Relaxed structures from a DFT study of Co substituting for Ni at the Σ5 (210)[001] symmetric tilt grain boundary in fluorite NiSi2

They can include metastable forms and reference structures, such as a clean host or a free molecule. Learned potentials proposed many of the starting structures, and made any amorphous part.

A periodic cell (CoNi83Si168), relaxed in r2SCAN with the first 42 atoms held:
252
Lattice="10.7722 0 0 5.3861 12.0437 0 0 0 25.7388" pbc="T T T"
Si 12.147 4.046 0.102
Si 4.014 4.057 0.12
Ni 2.696 5.966 0.09
Si 9.455 10.068 0.102
Si 12.093 10.079 0.12
Ni 10.775 11.988 0.09
Si 9.263 4.115 0.163
Si 6.57 10.136 0.163
Si 6.797 3.93 0.279
Si 14.876 9.952 0.279
Ni 10.621 0.058 0.409
Ni 7.928 6.08 0.409
Si 1.195 1.73 1.262
Si 4.316 1.717 1.298
Si 9.155 1.817 1.287
Si 12.395 7.739 1.298
Si 6.462 7.84 1.287
Si 9.274 7.751 1.262
Ni 6.696 1.787 1.36
Ni 4.003 7.809 1.36
Ni 10.716 3.628 1.915
Ni 8.023 9.65 1.915
Ni 5.268 3.761 1.99
Ni 13.347 9.783 1.99
Si 3.988 5.501 23.761
Si 6.817 5.533 23.784
Si 9.336 5.643 23.813
Si 12.13 5.596 23.805
Si 12.068 11.523 23.761
Si 9.437 11.618 23.805
Si 14.896 11.555 23.784
Si 6.643 11.665 23.813
Ni 5.478 3.757 24.126
Ni 10.667 3.772 24.136
Ni 7.974 9.794 24.136
Ni 13.557 9.779 24.126
Si 9.615 1.795 24.716
Si 6.922 7.817 24.716
Si 6.573 1.77 24.83
Si 3.88 7.792 24.83
Si 2.765 2.062 25.245
Si 10.844 8.084 25.245
Si 12.138 5.445 2.306
Si 3.983 5.641 2.292
Si 9.445 11.467 2.307
Si 12.061 11.663 2.292
Si 6.72 5.473 2.425
Si 9.371 5.472 2.36
Si 6.678 11.495 2.36
Si 14.798 11.496 2.425
Ni 2.701 1.209 3.015
Ni 10.778 7.232 3.015
Ni 8.147 1.218 3.223
Ni 5.457 7.242 3.216
Si 6.712 2.995 3.602
Si 12.112 3.009 3.647
Si 9.418 9.032 3.648
Si 14.793 9.016 3.599
Si 4.009 3.03 3.696
Si 9.449 3.017 3.735
Si 6.757 9.04 3.736
Si 12.086 9.053 3.693
Ni 2.653 4.868 4.145
Ni 10.733 10.891 4.146
Ni 8.1 4.841 4.201
Ni 5.407 10.863 4.201
Si 1.384 0.587 4.837
Si 4.023 0.611 4.837
Si 9.46 6.61 4.837
Si 12.102 6.631 4.833
Si 6.724 0.584 4.882
Si 9.458 0.578 4.905
Si 4.031 6.605 4.869
Si 6.768 6.603 4.896
Ni 5.374 2.386 5.492
Ni 10.831 2.377 5.496
Ni 8.139 8.405 5.503
Ni 13.453 8.407 5.487
Si 4.022 4.221 5.995
Si 6.74 4.19 6.005
Si 9.453 4.2 6.007
Si 12.142 4.222 5.998
Si 6.757 10.224 6.011
Si 9.452 10.248 6.002
Si 12.104 10.243 5.988
Si 14.818 10.209 5.999
Ni 10.792 5.993 6.64
Ni 8.099 12.018 6.644
Ni 5.383 5.971 6.652
Ni 13.462 11.991 6.676
Si 9.442 1.735 7.248
Si 6.745 7.748 7.249
Si 1.372 1.757 7.269
Si 4.059 1.777 7.305
Si 6.732 1.761 7.291
Si 4.041 7.767 7.28
Si 9.458 7.781 7.268
Si 12.136 7.792 7.292
Ni 2.697 3.601 7.77
Ni 8.112 3.571 7.755
Ni 5.411 9.59 7.757
Ni 10.787 9.626 7.771
Si 9.445 5.363 8.428
Si 12.129 5.38 8.441
Si 6.757 11.381 8.43
Si 9.433 11.402 8.443
Si 4.085 5.344 8.499
Si 6.717 5.322 8.465
Si 14.809 11.342 8.467
Si 12.152 11.368 8.503
Ni 10.779 1.097 9.034
Ni 8.091 7.125 9.028
Ni 5.404 1.117 9.088
Ni 13.478 7.144 9.079
Si 9.45 2.925 9.54
Si 6.759 8.941 9.542
Si 1.34 2.968 9.556
Si 4.082 8.948 9.641
Si 9.418 8.988 9.556
Si 12.114 8.991 9.64
Si 4.044 2.993 9.655
Si 6.763 2.961 9.658
Co 5.419 4.722 10.223
Ni 10.779 4.757 10.238
Ni 8.087 10.773 10.242
Ni 13.505 10.728 10.267
Si 6.728 0.43 10.933
Si 9.516 0.371 10.944
Si 1.26 0.481 10.917
Si 4.086 0.525 10.891
Si 4.045 6.417 10.928
Si 6.799 6.379 10.92
Si 9.325 6.504 10.92
Si 12.18 6.535 10.894
Ni 8.199 2.239 11.27
Ni 2.588 2.257 11.26
Ni 5.494 8.266 11.27
Ni 10.678 8.275 11.256
Si 9.245 4.218 11.85
Si 6.542 10.241 11.848
Si 12.262 4.246 11.964
Si 9.581 10.271 11.959
Si 5.31 3.972 12.317
Si 13.391 9.968 12.372
Ni 5.387 0.053 12.958
Si 9.592 1.899 13.038
Si 4.073 1.97 12.981
Si 6.701 1.98 12.962
Ni 13.456 6.07 12.976
Si 6.9 7.908 13.024
Si 4.008 7.981 12.96
Si 12.141 7.978 12.989
Si 9.359 8.107 13.145
Si 1.281 2.08 13.151
Ni 8.241 5.95 13.273
Ni 5.536 11.977 13.271
Si 3.778 4.295 14.146
Si 6.866 4.288 14.107
Si 14.963 10.305 14.125
Si 9.7 4.194 14.159
Ni 12.155 4.224 14.232
Si 7.006 10.213 14.153
Ni 9.463 10.251 14.225
Si 11.841 10.319 14.163
Ni 8.13 2.392 14.781
Ni 5.444 8.406 14.776
Ni 2.818 2.255 14.853
Ni 10.885 8.276 14.857
Si 4.098 0.375 15.154
Si 9.478 0.543 15.224
Si 6.714 0.573 15.169
Si 12.174 6.397 15.158
Si 4.017 6.591 15.17
Si 6.79 6.562 15.222
Si 1.363 0.541 15.288
Si 9.439 6.561 15.291
Ni 5.379 4.807 15.874
Ni 13.459 10.828 15.879
Ni 10.703 4.797 16.092
Ni 8.009 10.818 16.087
Si 1.37 3.021 16.461
Si 6.739 3.01 16.512
Si 4.048 9.028 16.509
Si 9.444 9.043 16.466
Si 4.072 2.989 16.558
Si 9.398 2.999 16.602
Si 6.707 9.018 16.6
Si 12.149 9.009 16.557
Ni 5.425 1.149 17.009
Ni 13.504 7.172 17.01
Ni 10.752 1.176 17.061
Ni 8.058 7.196 17.065
Si 4.058 5.409 17.694
Si 6.695 5.428 17.699
Si 12.127 5.437 17.743
Si 12.137 11.431 17.697
Si 9.433 11.459 17.741
Si 14.776 11.451 17.7
Si 9.391 5.438 17.772
Si 6.698 11.461 17.768
Ni 2.706 3.634 18.352
Ni 8.018 3.636 18.369
Ni 5.326 9.658 18.366
Ni 10.785 9.656 18.352
Si 1.338 1.832 18.86
Si 4.057 1.8 18.852
Si 6.704 1.794 18.866
Si 9.403 1.816 18.873
Si 4.011 7.816 18.866
Si 6.709 7.838 18.874
Si 12.136 7.822 18.852
Si 9.417 7.854 18.862
Ni 8.061 0.026 19.506
Ni 2.696 0.055 19.537
Ni 5.367 6.047 19.505
Ni 10.775 6.077 19.539
Si 6.704 4.263 20.136
Si 9.41 4.286 20.115
Si 12.12 4.267 20.143
Si 6.717 10.308 20.114
Si 9.427 10.289 20.143
Si 14.784 10.284 20.135
Si 4.02 4.25 20.159
Si 12.1 10.273 20.158
Ni 5.372 2.417 20.64
Ni 10.747 2.451 20.623
Ni 13.451 8.44 20.64
Ni 8.053 8.472 20.623
Si 6.728 0.641 21.307
Si 1.349 0.699 21.332
Si 9.401 0.66 21.296
Si 4.034 6.663 21.306
Si 6.707 6.681 21.295
Si 9.428 6.721 21.333
Si 4.005 0.673 21.367
Si 12.084 6.696 21.367
Ni 2.677 4.902 21.948
Ni 8.072 4.925 21.9
Ni 5.379 10.947 21.899
Ni 10.756 10.924 21.948
Si 6.743 3.056 22.424
Si 9.397 3.097 22.408
Si 6.704 9.119 22.408
Si 14.822 9.078 22.424
Si 4.042 3.049 22.508
Si 12.078 3.086 22.506
Si 9.385 9.108 22.506
Si 12.121 9.071 22.508
Ni 2.654 1.309 23.135
Ni 8.07 1.268 23.11
Ni 5.377 7.29 23.109
Ni 10.733 7.331 23.135

A periodic cell (CoNi83Si168), relaxed in r2SCAN with the first 42 atoms held:
252
Lattice="10.7722 0 0 5.3861 12.0437 0 0 0 25.7388" pbc="T T T"
Si 12.147 4.046 0.102
Si 4.014 4.057 0.12
Ni 2.696 5.966 0.09
Si 9.455 10.068 0.102
Si 12.093 10.079 0.12
Ni 10.775 11.988 0.09
Si 9.263 4.115 0.163
Si 6.57 10.136 0.163
Si 6.797 3.93 0.279
Si 14.876 9.952 0.279
Ni 10.621 0.058 0.409
Ni 7.928 6.08 0.409
Si 1.195 1.73 1.262
Si 4.316 1.717 1.298
Si 9.155 1.817 1.287
Si 12.395 7.739 1.298
Si 6.462 7.84 1.287
Si 9.274 7.751 1.262
Ni 6.696 1.787 1.36
Ni 4.003 7.809 1.36
Ni 10.716 3.628 1.915
Ni 8.023 9.65 1.915
Ni 5.268 3.761 1.99
Ni 13.347 9.783 1.99
Si 3.988 5.501 23.761
Si 6.817 5.533 23.784
Si 9.336 5.643 23.813
Si 12.13 5.596 23.805
Si 12.068 11.523 23.761
Si 9.437 11.618 23.805
Si 14.896 11.555 23.784
Si 6.643 11.665 23.813
Ni 5.478 3.757 24.126
Ni 10.667 3.772 24.136
Ni 7.974 9.794 24.136
Ni 13.557 9.779 24.126
Si 9.615 1.795 24.716
Si 6.922 7.817 24.716
Si 6.573 1.77 24.83
Si 3.88 7.792 24.83
Si 2.765 2.062 25.245
Si 10.844 8.084 25.245
Si 12.138 5.444 2.307
Si 3.983 5.641 2.291
Si 9.446 11.466 2.307
Si 12.062 11.663 2.291
Si 6.72 5.473 2.425
Si 9.371 5.472 2.36
Si 6.678 11.495 2.359
Si 14.799 11.495 2.425
Ni 2.7 1.209 3.014
Ni 10.778 7.231 3.014
Ni 8.15 1.218 3.222
Ni 5.458 7.24 3.222
Si 6.714 2.994 3.598
Si 12.112 3.009 3.647
Si 9.418 9.03 3.648
Si 14.793 9.016 3.598
Si 4.009 3.029 3.693
Si 9.452 3.017 3.737
Si 6.759 9.039 3.737
Si 12.088 9.051 3.693
Ni 2.655 4.867 4.145
Ni 10.734 10.889 4.146
Ni 8.101 4.84 4.2
Ni 5.409 10.862 4.199
Si 1.385 0.587 4.837
Si 4.023 0.608 4.833
Si 9.463 6.609 4.837
Si 12.102 6.63 4.833
Si 6.727 0.58 4.877
Si 9.462 0.578 4.904
Si 4.034 6.602 4.877
Si 6.769 6.6 4.904
Ni 5.376 2.383 5.486
Ni 10.834 2.38 5.503
Ni 8.141 8.402 5.504
Ni 13.455 8.405 5.486
Si 4.025 4.218 5.988
Si 6.742 4.185 5.998
Si 9.452 4.201 6.01
Si 12.148 4.223 6.002
Si 6.759 10.223 6.01
Si 9.456 10.245 6.003
Si 12.104 10.239 5.989
Si 14.821 10.207 5.997
Ni 10.792 5.992 6.642
Ni 8.101 12.015 6.643
Ni 5.386 5.964 6.673
Ni 13.466 11.985 6.673
Si 9.444 1.733 7.251
Si 1.378 1.756 7.272
Si 4.063 1.768 7.294
Si 6.736 1.752 7.278
Si 4.042 7.774 7.277
Si 6.75 7.754 7.252
Si 9.456 7.777 7.273
Si 12.14 7.79 7.292
Ni 2.71 3.601 7.775
Ni 8.107 3.568 7.758
Ni 5.414 9.59 7.758
Ni 10.788 9.622 7.776
Si 9.452 5.359 8.431
Si 12.128 5.379 8.44
Si 6.759 11.381 8.43
Si 9.435 11.4 8.443
Si 4.077 5.345 8.502
Si 6.734 5.32 8.468
Si 14.813 11.343 8.469
Si 12.157 11.366 8.501
Ni 10.783 1.096 9.036
Ni 8.089 7.116 9.039
Ni 5.41 1.117 9.083
Ni 13.486 7.14 9.08
Si 9.459 2.925 9.543
Si 6.764 8.943 9.544
Si 6.782 2.933 9.645
Si 1.341 2.965 9.56
Si 4.043 2.968 9.641
Si 4.084 8.956 9.641
Si 9.418 8.984 9.562
Si 12.121 8.991 9.644
Ni 10.783 4.753 10.239
Ni 8.088 10.773 10.242
Ni 5.43 4.708 10.267
Ni 13.508 10.732 10.268
Si 6.731 0.427 10.938
Si 1.267 0.487 10.918
Si 4.095 0.515 10.893
Si 4.035 6.445 10.936
Si 9.346 6.507 10.922
Si 12.174 6.541 10.893
Si 9.52 0.375 10.952
Si 6.825 6.396 10.956
Ni 8.199 2.249 11.275
Ni 2.608 2.259 11.257
Ni 5.495 8.268 11.27
Ni 10.685 8.283 11.262
Si 6.545 10.244 11.849
Si 9.263 4.221 11.868
Si 12.279 4.247 11.957
Si 9.58 10.266 11.962
Si 5.311 3.951 12.374
Si 13.385 9.976 12.376
Ni 5.384 0.05 12.956
Si 9.591 1.912 13.046
Si 4.067 1.955 12.995
Si 6.702 1.972 12.968
Ni 13.47 6.076 12.952
Si 6.894 7.933 13.038
Si 4.01 7.997 12.971
Si 12.146 7.974 13
Si 1.291 2.086 13.149
Ni 8.222 5.965 13.236
Si 9.364 8.101 13.155
Ni 5.534 11.988 13.262
Si 6.886 4.293 14.128
Si 14.96 10.318 14.129
Si 9.684 4.204 14.186
Ni 12.172 4.231 14.215
Si 3.763 4.3 14.166
Si 6.999 10.228 14.158
Ni 9.456 10.253 14.227
Si 11.839 10.324 14.166
Ni 8.122 2.385 14.784
Ni 5.438 8.415 14.785
Ni 2.81 2.256 14.864
Ni 10.887 8.286 14.858
Si 4.094 0.377 15.161
Si 6.708 0.571 15.177
Si 9.474 0.552 15.233
Si 12.148 6.386 15.183
Si 4.007 6.595 15.173
Si 6.794 6.57 15.224
Si 1.357 0.55 15.295
Si 9.449 6.556 15.308
Ni 5.383 4.815 15.881
Ni 13.457 10.83 15.883
Co 10.689 4.805 16.084
Ni 8.006 10.822 16.09
Si 6.741 3.012 16.518
Si 12.117 3.05 16.462
Si 4.046 9.034 16.518
Si 9.443 9.043 16.465
Si 4.068 2.996 16.561
Si 9.41 3.025 16.602
Si 6.701 9.027 16.607
Si 12.148 9.008 16.561
Ni 5.42 1.153 17.012
Ni 13.506 7.176 17.016
Ni 10.747 1.174 17.065
Ni 8.05 7.207 17.069
Si 4.053 5.413 17.698
Si 6.701 5.434 17.705
Si 12.101 5.43 17.725
Si 12.134 11.433 17.7
Si 9.43 11.46 17.743
Si 14.773 11.454 17.705
Si 9.402 5.436 17.758
Si 6.695 11.463 17.772
Ni 2.711 3.637 18.355
Ni 8.01 3.636 18.374
Ni 5.323 9.662 18.375
Ni 10.782 9.656 18.354
Si 1.337 1.839 18.853
Si 4.055 1.802 18.855
Si 6.7 1.797 18.869
Si 9.4 1.822 18.869
Si 4.011 7.817 18.869
Si 6.705 7.841 18.878
Si 9.417 7.848 18.861
Si 12.133 7.816 18.85
Ni 8.057 0.03 19.508
Ni 2.694 0.057 19.538
Ni 5.366 6.049 19.509
Ni 10.774 6.079 19.547
Si 6.699 4.262 20.14
Si 9.409 4.289 20.109
Si 12.12 4.271 20.137
Si 6.718 10.309 20.116
Si 9.425 10.289 20.144
Si 14.778 10.287 20.138
Si 4.02 4.251 20.16
Si 12.098 10.272 20.158
Ni 5.369 2.416 20.646
Ni 10.747 2.453 20.621
Ni 13.449 8.44 20.64
Ni 8.054 8.473 20.624
Si 6.726 0.642 21.308
Si 1.347 0.701 21.331
Si 9.401 0.663 21.293
Si 4.032 6.664 21.307
Si 6.708 6.682 21.296
Si 9.428 6.722 21.335
Si 4.003 0.673 21.368
Si 12.083 6.696 21.369
Ni 2.676 4.903 21.948
Ni 8.072 4.925 21.899
Ni 5.378 10.947 21.899
Ni 10.755 10.924 21.949
Si 6.743 3.056 22.425
Si 9.398 3.098 22.406
Si 6.703 9.12 22.409
Si 14.821 9.078 22.424
Si 4.039 3.05 22.51
Si 12.076 3.087 22.503
Si 9.385 9.107 22.507
Si 12.12 9.071 22.509
Ni 2.652 1.31 23.135
Ni 8.071 1.268 23.109
Ni 5.377 7.29 23.109
Ni 10.732 7.332 23.138

A periodic cell (CoNi83Si168), relaxed in r2SCAN with the first 42 atoms held:
252
Lattice="10.7722 0 0 5.3861 12.0437 0 0 0 25.7388" pbc="T T T"
Si 12.147 4.046 0.102
Si 4.014 4.057 0.12
Ni 2.696 5.966 0.09
Si 9.455 10.068 0.102
Si 12.093 10.079 0.12
Ni 10.775 11.988 0.09
Si 9.263 4.115 0.163
Si 6.57 10.136 0.163
Si 6.797 3.93 0.279
Si 14.876 9.952 0.279
Ni 10.621 0.058 0.409
Ni 7.928 6.08 0.409
Si 1.195 1.73 1.262
Si 4.316 1.717 1.298
Si 9.155 1.817 1.287
Si 12.395 7.739 1.298
Si 6.462 7.84 1.287
Si 9.274 7.751 1.262
Ni 6.696 1.787 1.36
Ni 4.003 7.809 1.36
Ni 10.716 3.628 1.915
Ni 8.023 9.65 1.915
Ni 5.268 3.761 1.99
Ni 13.347 9.783 1.99
Si 3.988 5.501 23.761
Si 6.817 5.533 23.784
Si 9.336 5.643 23.813
Si 12.13 5.596 23.805
Si 12.068 11.523 23.761
Si 9.437 11.618 23.805
Si 14.896 11.555 23.784
Si 6.643 11.665 23.813
Ni 5.478 3.757 24.126
Ni 10.667 3.772 24.136
Ni 7.974 9.794 24.136
Ni 13.557 9.779 24.126
Si 9.615 1.795 24.716
Si 6.922 7.817 24.716
Si 6.573 1.77 24.83
Si 3.88 7.792 24.83
Si 2.765 2.062 25.245
Si 10.844 8.084 25.245
Si 12.138 5.444 2.307
Si 3.983 5.641 2.291
Si 9.444 11.466 2.306
Si 12.061 11.662 2.29
Si 6.72 5.473 2.424
Si 9.37 5.471 2.36
Si 6.678 11.494 2.359
Si 14.799 11.495 2.424
Ni 2.699 1.209 3.014
Ni 10.778 7.23 3.014
Ni 8.149 1.218 3.222
Ni 5.457 7.239 3.223
Si 6.713 2.993 3.598
Si 12.111 3.008 3.646
Si 9.416 9.028 3.647
Si 14.792 9.014 3.598
Si 4.008 3.028 3.692
Si 9.45 3.017 3.735
Si 6.758 9.037 3.736
Si 12.087 9.049 3.692
Ni 2.655 4.865 4.143
Ni 10.731 10.886 4.142
Ni 8.1 4.839 4.201
Ni 5.408 10.86 4.198
Si 1.383 0.586 4.837
Si 4.022 0.607 4.833
Si 9.462 6.607 4.837
Si 12.101 6.626 4.832
Si 6.722 0.578 4.873
Si 9.462 0.576 4.901
Si 4.033 6.598 4.877
Si 6.766 6.597 4.905
Ni 5.374 2.381 5.485
Ni 10.833 2.379 5.499
Ni 8.139 8.399 5.503
Ni 13.453 8.4 5.485
Si 4.021 4.213 5.989
Si 6.74 4.182 5.999
Si 9.451 4.198 6.01
Si 12.149 4.219 6.002
Si 6.757 10.221 6.01
Si 9.454 10.243 6.002
Si 12.101 10.234 5.984
Si 14.819 10.202 5.994
Ni 10.793 5.988 6.64
Ni 8.1 12.013 6.64
Ni 5.382 5.958 6.674
Ni 13.46 11.978 6.662
Si 9.435 1.726 7.241
Si 6.746 7.749 7.25
Si 6.735 1.747 7.274
Si 1.375 1.756 7.272
Si 4.06 1.769 7.299
Si 4.039 7.766 7.279
Si 9.457 7.773 7.269
Si 12.14 7.784 7.294
Ni 2.706 3.598 7.777
Ni 8.106 3.562 7.758
Ni 5.408 9.584 7.756
Ni 10.788 9.619 7.773
Si 9.452 5.353 8.428
Si 12.125 5.37 8.445
Si 6.756 11.375 8.424
Si 9.434 11.398 8.441
Si 4.075 5.335 8.508
Si 6.734 5.315 8.466
Si 14.802 11.335 8.46
Si 12.156 11.363 8.496
Ni 10.766 1.082 9.015
Ni 8.09 7.11 9.028
Ni 5.412 1.113 9.074
Ni 13.483 7.135 9.084
Si 9.464 2.917 9.54
Si 6.762 8.935 9.539
Si 1.341 2.943 9.575
Si 6.772 2.928 9.642
Si 4.08 8.953 9.64
Si 9.418 8.977 9.555
Si 12.12 8.988 9.64
Si 4.028 2.962 9.668
Ni 10.781 4.753 10.24
Ni 8.085 10.753 10.23
Ni 5.436 4.713 10.267
Ni 13.503 10.732 10.267
Si 6.716 0.425 10.935
Si 9.528 0.371 10.943
Si 1.292 0.503 10.875
Si 4.062 0.53 10.874
Si 4.035 6.443 10.939
Si 6.829 6.402 10.946
Si 9.348 6.509 10.914
Si 12.172 6.528 10.899
Co 2.598 2.237 11.255
Ni 8.192 2.24 11.267
Ni 5.494 8.271 11.27
Ni 10.686 8.283 11.257
Si 9.242 4.217 11.841
Si 6.522 10.27 11.837
Si 12.331 4.222 11.936
Si 9.592 10.284 11.948
Si 5.304 3.956 12.374
Si 13.385 9.979 12.373
Ni 5.385 0.061 12.965
Si 9.595 1.905 13.034
Si 4.036 1.961 12.982
Si 6.693 1.982 12.96
Ni 13.469 6.08 12.972
Si 6.9 7.939 13.032
Si 4.011 8 12.969
Si 12.146 7.982 12.99
Si 1.307 2.078 13.136
Si 9.36 8.119 13.142
Ni 8.234 5.963 13.251
Ni 5.521 11.991 13.284
Si 9.704 4.2 14.148
Si 6.882 4.301 14.123
Si 7 10.234 14.146
Si 14.955 10.315 14.129
Ni 12.146 4.229 14.212
Si 3.762 4.298 14.166
Ni 9.459 10.261 14.218
Si 11.84 10.326 14.165
Ni 8.132 2.401 14.777
Ni 5.442 8.42 14.782
Ni 2.808 2.267 14.876
Ni 10.885 8.283 14.855
Si 4.096 0.389 15.149
Si 6.711 0.582 15.166
Si 9.473 0.552 15.227
Si 12.174 6.401 15.152
Si 4.02 6.6 15.17
Si 6.789 6.575 15.221
Si 1.357 0.555 15.288
Si 9.436 6.569 15.285
Ni 5.38 4.817 15.88
Ni 13.454 10.836 15.882
Ni 10.702 4.804 16.085
Ni 8.008 10.83 16.082
Si 1.363 3.03 16.471
Si 6.74 3.017 16.51
Si 4.045 9.037 16.512
Si 9.443 9.053 16.463
Si 4.073 2.999 16.567
Si 9.399 3.006 16.6
Si 6.708 9.03 16.601
Si 12.147 9.014 16.557
Ni 5.425 1.157 17.007
Ni 13.502 7.178 17.007
Ni 10.746 1.181 17.065
Ni 8.058 7.204 17.063
Si 4.057 5.417 17.698
Si 6.697 5.436 17.703
Si 12.125 5.443 17.741
Si 12.134 11.438 17.698
Si 9.432 11.465 17.738
Si 14.774 11.456 17.702
Si 9.391 5.445 17.769
Si 6.697 11.467 17.767
Ni 2.704 3.643 18.358
Ni 8.018 3.642 18.367
Ni 5.325 9.663 18.367
Ni 10.783 9.661 18.352
Si 1.337 1.838 18.861
Si 4.056 1.806 18.852
Si 6.704 1.799 18.866
Si 9.4 1.821 18.875
Si 4.01 7.821 18.866
Si 6.708 7.843 18.873
Si 12.135 7.827 18.851
Si 9.416 7.859 18.861
Ni 8.059 0.03 19.508
Ni 2.695 0.059 19.536
Ni 5.366 6.053 19.508
Ni 10.774 6.081 19.538
Si 6.703 4.267 20.136
Si 9.41 4.29 20.114
Si 12.119 4.272 20.147
Si 6.717 10.312 20.114
Si 9.425 10.293 20.143
Si 14.782 10.288 20.136
Si 4.02 4.255 20.162
Si 12.098 10.275 20.158
Ni 5.372 2.421 20.64
Ni 10.746 2.454 20.624
Ni 13.45 8.443 20.64
Ni 8.053 8.476 20.623
Si 6.727 0.644 21.308
Si 1.349 0.701 21.332
Si 9.401 0.662 21.296
Si 4.033 6.666 21.308
Si 6.708 6.685 21.296
Si 9.427 6.724 21.332
Si 4.005 0.676 21.366
Si 12.084 6.698 21.367
Ni 8.072 4.927 21.899
Ni 5.379 10.949 21.899
Ni 10.756 10.926 21.948
Ni 2.677 4.904 21.951
Si 6.743 3.058 22.424
Si 9.396 3.099 22.409
Si 6.703 9.121 22.409
Si 14.822 9.079 22.424
Si 4.041 3.051 22.509
Si 12.078 3.087 22.506
Si 9.385 9.109 22.506
Si 12.12 9.073 22.508
Ni 2.654 1.31 23.134
Ni 8.07 1.269 23.11
Ni 5.377 7.291 23.11
Ni 10.732 7.332 23.135
